Calculated properties

[r2SCAN meta-GGA] orthorhombic GaIn₃La₂ (Pmm2): CIE L* = 72, a* coordinate in CIELAB color space = 5, CIELAB b* (+ yellow, − blue) = -4, C* = 6
[r2SCAN meta-GGA] LaYSn6 (P4/mmm): imaginary dielectric function ε_2 (interband only) at 3 eV = 12, imaginary dielectric function ε_2 (interband only) at 5 eV = 7.4
[r2SCAN meta-GGA] RaZn2P2 (I4/mmm): conduction-band effective mass parallel to the ab plane = 0.20 m_0, electron effective mass along [001] = 1.1 m_0
[r2SCAN meta-GGA] LaNiPdSn2 (P4/nmm): electron occupation of the 4d subshell per palladium atom = 9.3, Pd 4d-band center vs. E_F (occupied states) = -3.49 eV, electron occupation of the 5s subshell per tin atom = 1.4, Sn 5s-band center vs. E_F (occupied states) = -7.72 eV, electron occupation of the 5p subshell per tin atom = 2.8, Sn 5p-band center vs. E_F (occupied states) = -2.90 eV
[r2SCAN+rVV10] monoclinic CdHgS₂ (P2₁/m): m_e*[010] = 0.13 m_0, electron eff. mass (17° off the (100) normal) = 0.19 m_0, electron effective mass in a direction tilted 17 degrees from the c axis = 0.46 m_0
[r2SCAN+rVV10] Pb2SnS3 (Imm2): electron occupation of the 6s subshell per lead atom = 1.9, normalized first moment of the occupied Pb 6s projected density of states about the VBM = -7.87 eV, electron occupation of the 6p subshell per lead atom = 1.5, electron occupation of the 5s subshell per tin atom = 1.9, normalized first moment of the occupied Sn 5s projected density of states about the VBM = -5.94 eV, electron occupation of the 5p subshell per tin atom = 1.6
[r2SCAN meta-GGA] TiGaAl2 (I4/mmm): electron occupation of the 3p subshell per aluminum atom = 2.2, Al 3p-band center vs. E_F (occupied states) = -3.57 eV
[r2SCAN+rVV10] Rb2Pu2TiSe6 (C2/m): normalized first moment of the occupied Ti 3d projected density of states about the VBM = -3.21 eV, electron occupation of the 4p subshell per selenium atom = 4.6, normalized first moment of the occupied Se 4p projected density of states about the VBM = -2.84 eV